{"compound": "GeBiSbTe4", "space_group": "No. 160", "method": "MS2", "electron effective mass m* [mₑ]": 0.10}
{"compound": "ordered Sn0.5Ge0.5Te0.75Se0.25", "space_group": "No. 8", "method": "GGA-PBE", "remark": "doubtful: the gap is so narrow that the bands may be inverted", "electron effective mass m* [mₑ]": 0.24}
{"compound": "LaLuAl2O6", "space_group": "No. 146", "method": "rSCAN", "electron effective mass m* [mₑ]": 4.90}
{"compound": "ordered Sn0.5Ge0.5F2", "space_group": "No. 20", "method": "GGA-PBE", "electron effective mass m* [mₑ]": 0.84}